Computed values

r²SCAN+rVV10 run on amorphous InGaZnO4 surface at a coverage of 6.9 OH per nm², N atom (in C6H17N2OZr; bonded to 2 C and Zr) of the adsorbed product of the step O-Zr(NEtMe)3* + H2O → O-Zr(NEtMe)2(OH)* + HNEtMe (earlier: Zr(NEtMe)4 binds at O-H and loses NEtMe as HNEtMe), adsorbed at an areal density of 0.86/nm² (remark: one small patch, and a learned potential made the glass; the surface is metastable, as it has a lower form; the product may have lower forms) finished: d_N-C = 1.45 angstrom, d_N-Zr = 2.04 angstrom, vertical position with respect to the top non-H surface atom prior to adsorption = 1.4 angstrom
optB88-vdW//rev-vdW-DF2 run on reaction Mo(N(CH3)2)4* → Mo(N(CH3)2)3* + N(CH3)2* on Si-terminated tetragonal MoSi2(112) precovered with 3.6 N(CH3)2 per nm², lateral cell area: 1.65 nm² (remark: the same calculation in rev-vdW-DF2 missed its lab check on clean surfaces' barriers; the clean surface's value is doubtful; DFT didn't follow the whole path; it binds differently on the clean surface) finished: ΔETS relative to the clean surface (gas-phase reference for both) = 2.72 eV
optB88-vdW//rev-vdW-DF2 run on transfer of one N(CH3)2 group from adsorbed Al(N(CH3)2)2(acac) to the Al/Rh-terminated RhAl(110) surface to leave adsorbed Al(N(CH3)2)(acac), acac: acetylacetonate (remark: the same calculation in rev-vdW-DF2 missed its lab check) finished: activation energy from the adsorbed reactant = 0.19 eV, apparent activation barrier, referenced to the gas-phase reactant = -2.12 eV
LDA run on GaN, layered hexagonal, buckling suppressed by constraint, In dopant on 33.3% of cation sites, film constrained in plane to the (0001) net of the wurtzite phase, equibiaxial strain +3%, alloy modeled by one Ga32In16N48 SQS (remark: not checked against measurements) finished: total energy difference with respect to the wurtzite-phase film = 382.9 meV per formula unit